DFT results

Q: What does band alignment (HSE06, as a correction to r2SCAN+rVV10) give for the F1 I1 O1 Sn2 (0 2 1) surface (Cmme, orthorhombic)?
A: The minimum band offset relative to InP (HSE06) is 0.32 eV, the conduction-band discontinuity ΔE_C with respect to InP (HSE06 hybrid functional) is 0.38 eV and the HSE06 hole injection barrier from InP is 0.32 eV.